Computed values

Br-loss channel forming ReBr₂⁻ in DEA to gaseous ReBr₃ / CCSD(T)//ωB97X-D3(BJ) (remark: not checked against measurements) / thermochemical reaction threshold ΔE(0 K): 0.28 eV
Nb(NH₂)⁺ + NH₂ + 2e⁻ channel in electron ionization of gas-phase Nb(NH₂)₂ / PBE0-D3(BJ)//ωB97X-D3(BJ) (remark: not checked against measurements) / thermochemical reaction threshold ΔE(0 K): 10.51 eV
the gas-phase dissociative ionization e⁻ + Bi(SiH3) → Bi + SiH3⁺ + 2 e⁻ / CCSD(T)//ωB97X-D3(BJ) (remark: not checked against measurements) / thermochemical reaction threshold ΔE(0 K): 9.94 eV
gas-phase ion-pair formation e⁻ + Mo(iPrCp)H2 → MoH2⁺ (rearranged) + iPrCp⁻ + e⁻ / r²SCAN-D4//ωB97X-D3(BJ) (remark: not checked against measurements) / thermochemical reaction threshold ΔE(0 K): 8.92 eV
dissociation of an isolated CHI molecule into CH and I⁻ upon capture of a free electron / ωB97M-V//ωB97X-D3(BJ) (remark: not checked against measurements; a ground state's spin is unsure) / thermochemical reaction threshold ΔE(0 K): -0.31 eV
electron-induced fragmentation of gas-phase NiH into H⁺, a neutral nickel atom and 2 outgoing electrons / ωB97M-V//ωB97X-D3(BJ) (remark: not checked against measurements; the double hybrid and the other functionals disagree) / thermochemical reaction threshold ΔE(0 K): 16.42 eV
e + CHClBr → Br + CHCl+ + 2e (dissociative ionization, gas phase) / CCSD(T)//ωB97X-D3(BJ) (remark: not checked against measurements) / thermochemical reaction threshold ΔE(0 K): 12.04 eV
electron-induced heterolytic cleavage TaFCl₄ → TaFCl₃⁺ + Cl⁻ in the gas phase / B2GP-PLYP-D3(BJ)//ωB97X-D3(BJ) (remark: not checked against measurements) / thermochemical reaction threshold ΔE(0 K): 7.55 eV